[r2SCAN] MgNb2N4 in Ima2: formation energy = -1.13 eV per atom
[HSE06] BeAl2GeO6 in Pna2_1, #33, non-spin-polarized: formation energy = -2.67 eV per atom
[r2SCAN] AgGaS2 in P6_3/mmc, #194: formation energy = -0.44 eV per atom [observed: AgGaS2 (I-42d): formation enthalpy -302.8 kJ/mol (298 K, EMF)]
[r2SCAN] Ca5Pd3N5 in P4/mmm, #123: formation energy = -0.66 eV per atom
[r2SCAN] CoPt2 in I41/amd: formation energy = -0.13 eV per atom
[r2SCAN] RbFeTe2 in I-4m2, #119: formation energy = -0.57 eV per atom
[r2SCAN] Sr2IrSiSe6 in P21: formation energy = -1.17 eV per atom
[r2SCAN] Fe2MnGa in P4/mmm, #123: formation energy = -0.11 eV per atom
[r2SCAN] Sc2InN3 in P4/nmm: formation energy = -1.43 eV per atom
[r2SCAN+rVV10] Sr2RuIO6 in R-3: formation energy = -1.89 eV per atom
[r2SCAN] Ba2SnGeO6 in P6_3/mmc, #194: formation energy = -2.44 eV per atom
[r2SCAN] CuBe4Zn3P5 in Imm2, #44: formation energy = -0.26 eV per atom
[r2SCAN] PtIr2O6 in P2/m: formation energy = -0.83 eV per atom
[r2SCAN+U] Li10Ni4GeO11 in P-1, #2: formation energy = -1.77 eV per atom
[r2SCAN] ZnScN in P3, #143: formation energy = -1.35 eV per atom
[r2SCAN] Na3TbHfO5 in P-1, #2: formation energy = -2.91 eV per atom
[r2SCANh] Rh2WO6 in Pnma: formation energy = -1.48 eV per atom
[r2SCAN+rVV10] Mg2HgCdTe4 in R3m, #160: formation energy = -0.68 eV per atom
[r2SCAN] Sn5Si in Pma2, #28: formation energy = 0.06 eV per atom
[r2SCAN+rVV10] CaMnS2 in C2/c: formation energy = -1.74 eV per atom
[r2SCAN] TiMnSn4 in P6222: formation energy = -0.11 eV per atom
[r2SCAN+U] InMoO3 in Pnma, #62: formation energy = -1.86 eV per atom
[r2SCAN+rVV10] BiGeNbSe6 in P1: formation energy = -0.52 eV per atom
[r2SCAN] WMo6Re2C9 in P-62m, #189: formation energy = -0.14 eV per atom
[r2SCAN] GaTiN2 in Amm2: formation energy = -1.23 eV per atom
[r2SCAN] Zn2BeO3 in P6_3mc, #186: formation energy = -2.04 eV per atom
[r2SCAN] Mo9Si in I41/a: formation energy = -0.05 eV per atom
[r2SCAN] Nb3Cr2In in P42/mmc: formation energy = 0.12 eV per atom
[r2SCAN+rVV10] Y2ZnNiSe5 in P63/mmc: formation energy = -1.13 eV per atom
[r2SCAN] Ca2MoO4 in Fd-3m, #227: formation energy = -2.59 eV per atom
[r2SCAN+rVV10] Cr2RuS5 in P-1, #2: formation energy = -0.74 eV per atom
[r2SCAN] Sc3VFe5 in C2/c, #15: formation energy = -0.15 eV per atom